First-principles data

We ran LDA on r2SCAN+rVV10 geometries on a zero-bias junction of w-Al0.67Sc0.33N(0001) with Ta-terminated TaN(111) on both sides (8 cation planes thick, ordered alloy with zigzag chains of the rarer cation, rock-salt TaN strained to fit the film, abrupt single-domain model, polarized from bottom to top, with one N moved from the film's outermost layer into the electrode at the top interface, one per 55 Å², neutral cell) (remark: not checked against measurements; the electrode is strained by up to 5.4%; an electrode reconstructed; the defect may be spread over several sites) and found that its energy to transfer that N atom into the electrode is 1.54 eV.
When an isolated Mn adatom on Mo(110) under 1.5% biaxial compressive strain is calculated with RPBE (remark: the same calculation in r2SCAN+rVV10 missed its lab check on metal adatoms), the energy change on adsorbing an isolated atom on the surface (negative if bound) is -2.858 eV.
We ran B3LYP-D4/C-PCM on the first transition state in the aqueous cleavage of the Sn-O bond of Sn(OH)3-OGa(OH)2(H2O) (a cluster model of an oxide of In, Ga, Zn or Sn, such as IGZO or ITO) by HF2⁻ (3 further explicit waters, etchant at 1 mol/L, a path on which the metal first binds the new group; at this point: Sn-F forms and H transfer) and found that its Sn–O distance to the leaving group is 2.159 Å, its imaginary frequency magnitude is 44 cm-1, its forming Sn–F bond distance is 3.107 Å and its entering group–reaction centre–leaving group angle is 90 °.
When the reaction Ru(Me-amd)2(CO)2* + O* → Ru(Me-amd)2(CO)* + CO2* on Ru(0001) precovered with 5.0 O per nm² (1.59 nm² cell, Me-amd: N,N'-dimethylacetamidinate) is calculated with harmonic transition-state theory on r2SCAN+rVV10//rev-vdW-DF2 (remark: the same calculation in rev-vdW-DF2 missed its lab check on clean surfaces' barriers; the barrier may be far too high, as the path may not begin at the reactant's lowest pose; a lower path, on which other bonds change too, may exist; the barrier may be too low, as DFT didn't follow the whole path; DFT didn't follow the whole path; may be too fast, as any rise to the separated fragments isn't counted), the log10 of the forward rate constant in site⁻¹ s⁻¹ at 200 °C and unit coverages is -16.6, the log10 of the forward rate constant in site⁻¹ s⁻¹ at 300 °C and unit coverages is -11.1 and the log10 of the forward rate constant in site⁻¹ s⁻¹ at 400 °C and unit coverages is -7.2.
When the aqueous cleavage of the Si-O bond of Si-OH at a corner of the cage Si4O6, whose other corners bear H (a cluster model of SiO2) by acid hydrolysis with H3O⁺ (3 additional explicit water molecules, 1 M etchant, associative mechanism) is calculated with ωB97M-V/SMD//B3LYP-D4 (remark: this method missed its lab check; probably too high, as the hydronium must stay beside the bond), the Gibbs free energy of activation ΔG‡ at 25 °C for the greatest climb from the reactants or any previously reached minimum is 74.4 kJ/mol, the decadic logarithm of the Eyring–Polanyi rate per bond in s⁻¹ at 25 °C with etchant at 1 mol dm⁻³ is -0.2 and the log_10 of the second-order transition-state theory rate constant per bond in M⁻¹ s⁻¹ (25 °C, dilute limit) is -0.2.
When the cleavage of the Ge–Ge bond in the Ge cluster model Ge(GeH3)(OH)2-GeH3 by aqueous OH⁻ (etchant at 1 mol/L, no additional explicit waters, associative path) is calculated with PBE0-D3(BJ)/SMD//B3LYP-D4 (remark: this method missed its lab check; the change with temperature is unreliable; with so few waters the barrier may be far off; ωB97M-V's barriers for Ge and SiGe are far above those from measured etch rates), the decadic logarithm of the Eyring–Polanyi rate per bond in s⁻¹ at 80 °C with etchant at 1 mol dm⁻³ is 5.1.
When the Mo_Al + N_i defect complex in Al [Fm-3m] (108-atom host supercell) is calculated with PBEsol on rescaled r2SCAN geometries (remark: not checked against measurements; the interaction reaches far, so further shells and periodic images may matter; may not be converged with the k-mesh; only an order of magnitude, with no vibrational entropy), the base-10 logarithm of the mass-action constant for pair formation at 100 °C (dilute solution, concentrations per host atom) is 2.5 and the base-10 logarithm of the mass-action constant for pair formation at 400 °C (dilute solution, concentrations per host atom) is 1.9.
When the reaction Si-O + NH3 → Si-NH2 + H-O of one molecule with one Si-O bond in glassy Hf2Si2O5N2 (one typical bond, r = 1.6 Å, attacked Si with CN_O = 2 and CN_N = 2, leaving O with CN_Si = 1 and CN_Hf = 2, leaving-atom angles to the bond 94°/154°) is calculated with r2SCAN+rVV10 (remark: barely checked against measurements; a learned potential made the glass; other bonds change too; probably about 0.2 eV too low, to judge by coupled cluster on molecules; the search is unsure in glasses with a metal; the highest of 3 saddles; includes the molecule's move from another atom, where it may react more easily; a higher saddle may lie on the way), the ΔE‡ relative to the molecule's lowest minimum beside the bond is 2.24 eV.
We ran HSE06 on r2SCAN geometries on an O atom (neighbours Ga at 1.88 Å (which has 4 O), Ga at 1.96 Å (6 O), Ga at 2.12 Å (4 O), In at 2.24 Å (6 O); 2.52 Å from the defect) at an O vacancy holding two H (charge 0; as two H on metals; the missing O was bonded to 3 Ga; nearest metals Ga at 1.9 Å, Ga at 2.3 Å, Ga at 2.4 Å, Ga at 2.9 Å and Ga at 3.0 Å) in non-crystalline In-Ga oxide of metal composition In:Ga = 1:2 (remark: such values missed their lab check; a learned potential made the glass; the sign means little, as η is near 1) and found that its C_Q(¹⁷O) is -2.51 MHz and its electric field gradient asymmetry parameter is 0.89.
We ran HSE06 on r2SCAN+rVV10 geometries on wurtzite-structure GaN containing 8.33 at.% lithium and 8.33 at.% phosphorus relative to total cations (fully relaxed, one Ga40Li4P4N48 SQS, uniform switching through the layered hexagonal (P6_3/mmc) structure) (remark: not checked against measurements) and found that its switching barrier E_b is 365.5 meV per formula unit.
We ran r²SCAN on Ga migration by the vacancy mechanism in Re [P63/mmc] (on Re's site, paired with a vacancy of Re) (remark: this method missed its lab check on differences between solutes) and found that its intrinsic diffusion activation energy (equilibrium vacancies) is 4.79 eV and its Q at fixed vacancy concentration is 1.53 eV.
When InAs [F-43m] ((110)[1-10] shear loading, all other σ_ij = 0) is calculated with r²SCAN, the ΔV/V_0 at shear strain γ = 42% is -6.6 %, the ΔV/V_0 at shear strain γ = 45.5% is -7.9 %, the ΔV/V_0 at shear strain γ = 49% is -9.2 % and the ΔV/V_0 at shear strain γ = 52.5% is -10.7 %.